According to transition-state theory on ωB97M-V//r2SCAN+rVV10, the reaction N-H* + HfCp2Me2 → N-Hf(C5H5)Me2* + CpH (HfCp2Me2 = bis(cyclopentadienyl)dimethylhafnium) on amorphous Si3N4 film surface with NH2 and NH site densities of 4.3 and 4.3 nm⁻², respectively (1.16 nm² surface unit cell, gas-phase pressure of 10 Pa) (remark: r2SCAN+rVV10 missed its lab check on sticking probabilities; an approximate top, which may be no true saddle; its edge-sharing tetrahedra may be unusually reactive; one patch of a glass that a learned potential made; the slab has a lower form; with estimated vibrations) has a common logarithm of the net per-site reaction rate in s⁻¹ at 150 °C, competition from other reactions ignored of -16.2, a common logarithm of the net per-site reaction rate in s⁻¹ at 250 °C, competition from other reactions ignored of -13.5, a common logarithm of the net per-site reaction rate in s⁻¹ at 350 °C, competition from other reactions ignored of -11.6 and a common logarithm of the net per-site reaction rate in s⁻¹ at 450 °C, competition from other reactions ignored of -10.3.

According to transition-state theory on HSE06-D3(BJ)//r2SCAN+rVV10, the reaction OH* + BuPO3H2 → O2P(OH)Bu* + H2O (BuPO3H2 = butylphosphonic acid) on a-Al2O3 with a surface OH coverage of 7.2 per nm² (1.11 nm² surface unit cell, gas-phase pressure of 10 Pa) (remark: r2SCAN+rVV10 missed its lab check on sticking probabilities; no saddle was found; one patch of a glass that a learned potential made; other bonds change too; the path is probably at a poor site; the slab has a lower form; with estimated vibrations) has a common logarithm of the net per-site reaction rate in s⁻¹ at 150 °C, competition from other reactions ignored of -5.7, a common logarithm of the net per-site reaction rate in s⁻¹ at 250 °C, competition from other reactions ignored of -1.3, a common logarithm of the net per-site reaction rate in s⁻¹ at 350 °C, competition from other reactions ignored of 1.6 and a common logarithm of the net per-site reaction rate in s⁻¹ at 450 °C, competition from other reactions ignored of 3.4.

At the transition-state theory on rev-vdW-DF2//r2SCAN+rVV10 level, the reaction [C4H7O2]* + HfCl4 → Cl* + [C4H7O2]HfCl3 at a full inhibitor layer of butanoic acid (bound by nPrCOOH + OH* → C4H7O2* + H2O; 3.4 per nm²), less one molecule per cell, on a-SiO2 with a surface OH coverage of 4.1 per nm² (1.45 nm² surface unit cell, gas-phase pressure of 10 Pa) (remark: not checked against measurements; a higher saddle may lie on the way; an unconfirmed saddle; one patch of a glass that a learned potential made; the separated products may be too high; the slab has a lower form; with estimated vibrations) shows a common logarithm of the net per-site reaction rate in s⁻¹ at 150 °C, competition from other reactions ignored of -8.5, a common logarithm of the net per-site reaction rate in s⁻¹ at 250 °C, competition from other reactions ignored of -4.4 and a common logarithm of the net per-site reaction rate in s⁻¹ at 350 °C, competition from other reactions ignored of -2.7.

According to transition-state theory on optB88-vdW//r2SCAN+rVV10, the reaction Si(OH)(OtBu)3 → Si(OtBu)3* + OH* (Si(OH)(OtBu)3 = tris(tert-butoxy)(hydroxy)silane) on clean (0001) facet of Ru (1.01 nm² surface unit cell, gas-phase pressure of 10 Pa) (remark: r2SCAN+rVV10 missed its lab check on sticking probabilities; a lower path may exist; crowded by its periodic images; the product can fall back, so it assumes a further step that takes 1 s; with estimated vibrations) has a common logarithm of the net per-site reaction rate in s⁻¹ at 150 °C, competition from other reactions ignored of -1.6, a common logarithm of the net per-site reaction rate in s⁻¹ at 250 °C, competition from other reactions ignored of -1.4, a common logarithm of the net per-site reaction rate in s⁻¹ at 350 °C, competition from other reactions ignored of -2.2 and a common logarithm of the net per-site reaction rate in s⁻¹ at 450 °C, competition from other reactions ignored of -4.0.

According to transition-state theory on r2SCAN+rVV10, the reaction Hf(NMe2)4 → C8H23HfN4* + H* (by C-H scission; Hf(NMe2)4 = tetrakis(dimethylamido)hafnium) at a full inhibitor layer of 1-hexyne (bound by BuCCH → C6H9* + ½ H2; 5.4 per nm²) on bare W(110) (1.48 nm² cell, gas at 10 Pa) (remark: not checked against measurements; from a constrained structure, not a true saddle; the final products' energy is unknown; with estimated vibrations) has a common logarithm of the net per-site reaction rate in s⁻¹ at 150 °C, competition from other reactions ignored of -53.3, a common logarithm of the net per-site reaction rate in s⁻¹ at 250 °C, competition from other reactions ignored of -44.4 and a common logarithm of the net per-site reaction rate in s⁻¹ at 350 °C, competition from other reactions ignored of -38.4.